Calculated properties

When orthorhombic NiGe [Pnma] is calculated with r²SCAN, the d_max from Ni to its first coordination shell is 2.833 Å. We ran HSE on monoclinic nickel platinum silver oxide (NiPtAg2O4) [P2/m] (ε_[010] = +3%, uniaxial) and found that its d_max from Ni to its first coordination shell is 1.915 Å and its mean ε_trans is -0.661 %. When orthorhombic intermetallic Mn2FeNi [Pmm2] (under 4 GPa pressure) is calculated with r²SCAN, the d_max from Ni to its first coordination shell is 2.491 Å and the volume strain ε_V is -1.301 %. When monoclinic intermetallic NiTi [P21/m] (ε_[100] = +1%, uniaxial) is calculated with GGA-PBEsol, the d_max from Ni to its first coordination shell is 2.911 Å and the mean ε_trans is -0.320 %. When monoclinic NiCo2Si3P6 [C2] ((010) in-plane biaxial strain of +1.2%) is calculated with r²SCAN, the d_max from Ni to its first coordination shell is 2.195 Å and the strain perpendicular to the (010) plane is -1.504 %. When monoclinic nickel tungsten oxide (NiWO4) [P2/c] ((010) in-plane biaxial strain of -0.75%) is calculated with HSE (remark: not the ground state), the d_max from Ni to its first coordination shell is 2.101 Å and the strain perpendicular to the (010) plane is 0.718 %. We ran r²SCAN on orthorhombic intermetallic NbNi2 [Cmcm] ((001) in-plane biaxial strain of +1.6%) and found that its d_max from Ni to its first coordination shell is 2.895 Å and its strain perpendicular to the (001) plane is -1.602 %. We ran r²SCAN on orthorhombic intermetallic Mg3Y6Cu2Ni [Cmmm] ((010) in-plane biaxial strain of -0.5%) and found that its d_max from Ni to its first coordination shell is 2.936 Å and its strain perpendicular to the (010) plane is 0.451 %. When wolframite-type NiMoO4 [P2/c] (-2% biaxial strain in the (010) plane) is calculated with HSE (remark: not the ground state), the d_max from Ni to its first coordination shell is 2.121 Å and the strain perpendicular to the (010) plane is 2.002 %. We ran r²SCAN on MnP-type NiSi (ε_[100] = -1%, uniaxial) and found that its d_max from Ni to its first coordination shell is 2.689 Å and its mean ε_trans is 0.339 %. When monoclinic intermetallic NiPtPd8Bi2 [C2/m] (under 6 GPa pressure) is calculated with r²SCAN, the d_max from Ni to its first coordination shell is 2.812 Å and the volume strain ε_V is -3.346 %. When orthorhombic intermetallic La2NiZn [Amm2] (under 3 GPa pressure) is calculated with GGA-PBEsol, the d_max from Ni to its first coordination shell is 3.072 Å and the volume strain ε_V is -6.258 %. We ran r²SCAN on monoclinic intermetallic V5Ni [P2/m] ((001) in-plane biaxial strain of +1%) and found that its d_max from Ni to its first coordination shell is 3.026 Å. We ran r²SCAN on orthorhombic nickel sulfide (Ni3S) [Cmcm] and found that its d_max from Ni to its first coordination shell is 2.162 Å. We ran r²SCAN on monoclinic magnesium nickel nitride (Mg2NiN2) [C2/m] ((001) in-plane biaxial strain of -1.5%) and found that its d_max from Ni to its first coordination shell is 1.884 Å and its strain perpendicular to the (001) plane is 1.089 %.